Zn$_2$Pd$_9$Ta (#123), neutral palladium vacancy (site 1 of 4), supercell of 48 atoms
functional: DFT-PBEsol
density of states within about 0.4 eV of the Fermi energy: 0.725 states/eV per atom

PdRuZr$_4$ (#123), neutral palladium vacancy, supercell of 24 atoms
functional: r²SCAN+SOC
density of states within about 0.4 eV of the Fermi energy: 0.818 states/eV per atom

Ni$_6$LaSi$_4$ (#187), indium-on-silicon substitution (9-fold site), 1 in every 12 substituted
functional: DFT-PBEsol
density of states within about 0.4 eV of the Fermi energy: 0.565 states/eV per atom

Pd$_{14}$CrV (#123), neutral vanadium-on-palladium antisite defect (site 3 of 5), supercell of 32 atoms
functional: TASK
density of states within about 0.4 eV of the Fermi energy: 1.005 states/eV per atom
spin polarization around the Fermi energy: 45.33 %
total magnetization of the cell: 10.71 Bohr magnetons
largest local magnetic moment (spin contribution): 3.711 Bohr magnetons

Au (Fm-3m), Sc substituting for Au, 1 in 27
functional: rev-vdW-DF2
density of states within about 0.4 eV of the Fermi energy: 0.345 states/eV per atom

CuCo$_4$Ru$_2$ (#156), aluminum-on-cobalt substitution (site 6 of 8), 12.5% Al doping
functional: DFT-PBEsol
density of states within about 0.4 eV of the Fermi energy: 1.012 states/eV per atom
spin polarization around the Fermi energy: -26.38 %
total magnetization of the cell: 9.747 Bohr magnetons
largest local magnetic moment (spin contribution): 1.700 Bohr magnetons

Zn$_3$Cu$_4$ (#148), aluminum-on-zinc substitution, 8.33% Al doping
functional: DFT-HSE06
density of states within about 0.4 eV of the Fermi energy: 0.219 states/eV per atom

Cu$_2$AgAu$_4$ (#55), neutral gold vacancy (11-fold site), supercell of 28 atoms
functional: DFT-HSE06
density of states within about 0.4 eV of the Fermi energy: 0.232 states/eV per atom

RuWNbTi (#47), neutral niobium-on-ruthenium antisite defect, supercell of 32 atoms
functional: DFT-r2SCAN
density of states within about 0.4 eV of the Fermi energy: 0.662 states/eV per atom

Cu$_3$NiCo$_2$ (#156), iron-on-copper substitution (site 1 of 6), 5.56% Fe doping
functional: DFT-PBEsol
density of states within about 0.4 eV of the Fermi energy: 0.892 states/eV per atom
largest local magnetic moment (spin contribution): 2.663 Bohr magnetons

VTi$_4$Zr$_2$N$_7$ (#44)
functional: DFT-r2SCAN
density of states within about 0.4 eV of the Fermi energy: 0.473 states/eV per atom

IrRuCaSi$_2$ (#119), neutral iridium vacancy, supercell of 25 atoms
functional: DFT-HSE06
density of states within about 0.4 eV of the Fermi energy: 0.393 states/eV per atom

SnGe$_9$ (#8), indium-on-germanium substitution (site 4 of 5), 1 in every 27 substituted
functional: DFT (LDA)
density of states within about 0.4 eV of the Fermi energy: 0.140 states/eV per atom

NiPd$_4$La$_2$Sb$_3$ (#115)
functional: DFT-HSE06
density of states within about 0.4 eV of the Fermi energy: 0.456 states/eV per atom

Cu$_2$Sb$_2$S$_5$, titanium-on-antimony substitution in a sheet, 1 in every 8 substituted
functional: DFT-PBEsol
density of states within about 0.4 eV of the Fermi energy: 0.498 states/eV per atom

RuFeLaGe$_2$ (#119), neutral ruthenium vacancy, supercell of 25 atoms
functional: DFT-HSE06
density of states within about 0.4 eV of the Fermi energy: 0.367 states/eV per atom
spin polarization around the Fermi energy: 8.82 %
total magnetization of the cell: 10.34 Bohr magnetons
largest local magnetic moment (spin contribution): 2.922 Bohr magnetons

La3Pd (Cmcm)
functional: optB86b-vdW
density of states within about 0.4 eV of the Fermi energy: 1.370 states/eV per atom

ScYB$_4$ (#191), neutral yttrium-on-scandium antisite defect, supercell of 24 atoms
functional: DFT-r2SCAN
density of states within about 0.4 eV of the Fermi energy: 0.286 states/eV per atom

WNbS$_4$ (#1), neutral tungsten-on-niobium antisite defect, supercell of 36 atoms
functional: rVV10
density of states within about 0.4 eV of the Fermi energy: 0.423 states/eV per atom

Al$_3$Pt$_2$ (#164), niobium-on-aluminum substitution (6-fold site), 1 in every 18 substituted
functional: DFT-r2SCAN
density of states within about 0.4 eV of the Fermi energy: 0.240 states/eV per atom

Ti$_3$SiGe$_2$ (#194), neutral titanium vacancy (next to 6 Ge), supercell of 36 atoms
functional: DFT-HSE06
density of states within about 0.4 eV of the Fermi energy: 0.299 states/eV per atom

MgSc4PtCu2 (R-3m)
functional: r²SCAN-L
density of states within about 0.4 eV of the Fermi energy: 0.786 states/eV per atom

HfTiSe2Te2 (P3m1), Sb substituting for Te (site 1 of 4), 1 in 12
functional: r²SCAN+D3(BJ)
density of states within about 0.4 eV of the Fermi energy: 0.359 states/eV per atom

GaCoSc$_2$ (#123)
functional: DFT-PBEsol
density of states within about 0.4 eV of the Fermi energy: 0.550 states/eV per atom
spin polarization around the Fermi energy: 7.94 %
largest local magnetic moment (spin contribution): 0.719 Bohr magnetons